tetragonal YCuNiGe2 [I-4m2] was studied in r2SCAN, where its reflectivity R(λ = 589 nm) equals 42.05 %, its refractive index at 589 nm equals 2.598, its extinction coefficient at 589 nm equals 2.233, its refractive index at 193 nm equals 1.644 and its extinction coefficient at 193 nm equals 2.325.
Within r2SCAN+rVV10, monoclinic GeOTe [P21/m] is found to have a reflectivity R(λ = 589 nm) of 35.74 %, a refractive index at 589 nm of 2.538, an extinction coefficient at 589 nm of 1.812, a refractive index at 193 nm of 1.609 and an extinction coefficient at 193 nm of 1.698.
β-Fe2PO5 was studied in PBEsol (remark: not the ground state), where its reflectivity R(λ = 589 nm) equals 13.31 %, its refractive index at 589 nm equals 2.147, its extinction coefficient at 589 nm equals 0.056, its refractive index at 193 nm equals 1.625 and its extinction coefficient at 193 nm equals 0.579.
hexagonal Ag6InSn [P-6m2] was studied in mTASK, where its reflectivity R(λ = 589 nm) equals 77.61 %, its refractive index at 589 nm equals 1.533, its extinction coefficient at 589 nm equals 4.580, its refractive index at 193 nm equals 0.922 and its extinction coefficient at 193 nm equals 1.526.
Within r2SCAN, TaP [Cmcm] (+2% biaxial strain in the (001) plane) is found to have a reflectivity R(λ = 589 nm) of 47.81 %, a refractive index at 589 nm of 3.488, a refractive index at 193 nm of 2.241 and an extinction coefficient at 193 nm of 2.438.
Within r2SCAN-L, rhombohedral Hf2ZrN2 [R3m] (under 10 GPa pressure) is found to have a reflectivity R(λ = 589 nm) of 51.03 %, a refractive index at 589 nm of 2.821, an extinction coefficient at 589 nm of 2.906, a refractive index at 193 nm of 2.386 and an extinction coefficient at 193 nm of 1.858.
Within r2SCAN+rVV10, tetragonal WMoPd4 [P4/mmm] is found to have a reflectivity R(λ = 589 nm) of 62.53 %, a refractive index at 589 nm of 2.393, an extinction coefficient at 589 nm of 3.746, a refractive index at 193 nm of 1.079 and an extinction coefficient at 193 nm of 2.421.
Within PBEsol, BaCuZn2 [R-3m] is found to have a reflectivity R(λ = 589 nm) of 72.02 %, a refractive index at 589 nm of 1.149, an extinction coefficient at 589 nm of 3.436, a refractive index at 193 nm of 0.736 and an extinction coefficient at 193 nm of 1.443.
Within PBEsol, tetragonal HfAg [P4/nmm] (shear strain of +2.25% between the [100] and [001] directions) is found to have a reflectivity R(λ = 589 nm) of 56.49 %, a refractive index at 589 nm of 3.822, an extinction coefficient at 589 nm of 3.448, a refractive index at 193 nm of 1.798 and an extinction coefficient at 193 nm of 1.945.
tetragonal CaZrO3 [P4/mbm] was studied in HSE06+BSE, where its reflectivity R(λ = 589 nm) equals 12.78 % and its refractive index at 589 nm equals 2.113. When CaZrO3 (orthorhombic perovskite, Pnma) is measured, the refractive index is 2.05 (at 589 nm, least principal value).
D022 VAl3 [I4/mmm] (+2.4% shear strain between [100] and [001]) was studied in r2SCAN, where its reflectivity R(λ = 589 nm) equals 53.87 %, its refractive index at 589 nm equals 5.306, its extinction coefficient at 589 nm equals 2.498, its refractive index at 193 nm equals 1.075 and its extinction coefficient at 193 nm equals 3.275.
orthorhombic In4NP3 [Pmm2] was studied in BEEF-vdW, where its reflectivity R(λ = 589 nm) equals 33.00 %, its refractive index at 589 nm equals 3.431, its extinction coefficient at 589 nm equals 0.922, its refractive index at 193 nm equals 1.402 and its extinction coefficient at 193 nm equals 2.370.
MgAu2SiS2TeSe [Cc] was studied in r2SCAN, where its reflectivity R(λ = 589 nm) equals 21.13 %, its refractive index at 589 nm equals 2.508, its extinction coefficient at 589 nm equals 0.643, its refractive index at 193 nm equals 1.897 and its extinction coefficient at 193 nm equals 1.889.
tetragonal Sc2Zn [I4/mmm] (with the lattice vectors of Sc2Ag) was studied in r2SCAN, where its reflectivity R(λ = 589 nm) equals 47.93 %, its refractive index at 589 nm equals 2.180, its extinction coefficient at 589 nm equals 2.576, its refractive index at 193 nm equals 1.421 and its extinction coefficient at 193 nm equals 2.447.
corundum-type V2O3 ((11-20) biaxial strain, ε = +1%) was studied in r2SCAN (remark: doubtful: two programs disagree under PBEsol), where its reflectivity R(λ = 589 nm) equals 12.64 %, its refractive index at 589 nm equals 1.759, its extinction coefficient at 589 nm equals 0.665 and its extinction coefficient at 193 nm equals 1.154.
Within r2SCAN, tetragonal NiBiNO [P4/nmm] (under 12 GPa pressure) is found to have a reflectivity R(λ = 589 nm) of 30.77 %, a refractive index at 589 nm of 3.055, an extinction coefficient at 589 nm of 1.099, a refractive index at 193 nm of 2.284 and an extinction coefficient at 193 nm of 2.226.
Within PBEsol, trigonal Ga4NP3 [P3m1] is found to have a reflectivity R(λ = 589 nm) of 30.98 %, a refractive index at 589 nm of 3.495, an extinction coefficient at 589 nm of 0.223, a refractive index at 193 nm of 1.530 and an extinction coefficient at 193 nm of 2.795.
tetragonal WSn2O6 [P42/mnm] was studied in PBEsol (remark: doubtful: two programs disagree under PBEsol), where its reflectivity R(λ = 589 nm) equals 25.61 %.
Within LAK, tetragonal WMo4Si3 [I4/mcm] (shear strain of +2.25% between the [100] and [001] directions) is found to have a reflectivity R(λ = 589 nm) of 50.85 %, a refractive index at 589 nm of 3.405, an extinction coefficient at 589 nm of 2.883, a refractive index at 193 nm of 2.127 and an extinction coefficient at 193 nm of 2.084.
Within r2SCAN, cubic ZrIr3B [Pm-3m] (with the lattice vectors of SmIr3B) is found to have a reflectivity R(λ = 589 nm) of 41.70 %, a refractive index at 589 nm of 4.363, an extinction coefficient at 589 nm of 1.084, a refractive index at 193 nm of 1.611 and an extinction coefficient at 193 nm of 1.919.
Within PBEsol, tetragonal VCrIr6 [P4/mmm] is found to have a reflectivity R(λ = 589 nm) of 67.25 %, a refractive index at 589 nm of 4.496, an extinction coefficient at 589 nm of 4.970, a refractive index at 193 nm of 1.002 and an extinction coefficient at 193 nm of 2.214.
Sn6S2PoTe3 [C2/m] (+2.25% uniaxial strain along [010]) was studied in SCAN, where its reflectivity R(λ = 589 nm) equals 67.27 %, its extinction coefficient at 589 nm equals 4.854, its refractive index at 193 nm equals 1.222 and its extinction coefficient at 193 nm equals 1.425.
Within PBEsol, orthorhombic CaCdCu4O6 [Pmm2] ((001) biaxial strain, ε = +1%) is found to have a reflectivity R(λ = 589 nm) of 26.42 %, a refractive index at 589 nm of 1.889, an extinction coefficient at 589 nm of 1.387, a refractive index at 193 nm of 1.759 and an extinction coefficient at 193 nm of 1.075.
trigonal Zr4S2Se5Te [P3m1] was studied in r2SCAN, where its reflectivity R(λ = 589 nm) equals 38.55 %, its refractive index at 589 nm equals 3.657, its extinction coefficient at 589 nm equals 1.454, its refractive index at 193 nm equals 1.716 and its extinction coefficient at 193 nm equals 1.953.
AlB2-type NbB2 [P6/mmm] (shear strain of +1.5% between the [11-20] and [0001] directions) was studied in optPBE-vdW, where its reflectivity R(λ = 589 nm) equals 73.67 %, its refractive index at 589 nm equals 1.751, its extinction coefficient at 589 nm equals 4.362, its refractive index at 193 nm equals 2.389 and its extinction coefficient at 193 nm equals 2.328.
trigonal Hf2Ni3Si4 [P-3m1] was studied in SCAN, where its reflectivity R(λ = 589 nm) equals 49.72 %, its refractive index at 589 nm equals 3.893, its extinction coefficient at 589 nm equals 2.651, its refractive index at 193 nm equals 1.660 and its extinction coefficient at 193 nm equals 2.809.
Hf6Ga2Ge [P4/mmm] was studied in r2SCAN, where its reflectivity R(λ = 589 nm) equals 56.73 %, its refractive index at 589 nm equals 3.976, its refractive index at 193 nm equals 1.441 and its extinction coefficient at 193 nm equals 2.261.
Within r2SCAN+rVV10, tetragonal Pd12AuPb3 [P4/mmm] is found to have a reflectivity R(λ = 589 nm) of 63.89 %, a refractive index at 589 nm of 3.048, an extinction coefficient at 589 nm of 4.168, a refractive index at 193 nm of 1.209 and an extinction coefficient at 193 nm of 1.676.
Within SCAN+rVV10, tetragonal Sb2S2Te [I4/mmm] is found to have a reflectivity R(λ = 589 nm) of 62.57 %, a refractive index at 589 nm of 5.135, an extinction coefficient at 589 nm of 4.152, a refractive index at 193 nm of 1.069 and an extinction coefficient at 193 nm of 1.820.
tetragonal Ge5C3 [P-4m2] was studied in TM, where its reflectivity R(λ = 589 nm) equals 33.75 %, its refractive index at 589 nm equals 3.147, its extinction coefficient at 589 nm equals 1.343, its refractive index at 193 nm equals 1.246 and its extinction coefficient at 193 nm equals 2.776.
Within r2SCAN, FeAg3F7 [Cmmm] (+3.6% shear strain between [100] and [001]) is found to have a reflectivity R(λ = 589 nm) of 9.971 %, a refractive index at 589 nm of 1.368, an extinction coefficient at 589 nm of 0.686, a refractive index at 193 nm of 1.639 and an extinction coefficient at 193 nm of 0.474.
trigonal TiTa2S2Se4 [P3m1] was studied in MS2, where its reflectivity R(λ = 589 nm) equals 26.08 %, its refractive index at 589 nm equals 2.957, its extinction coefficient at 589 nm equals 0.586, its refractive index at 193 nm equals 1.799 and its extinction coefficient at 193 nm equals 2.091.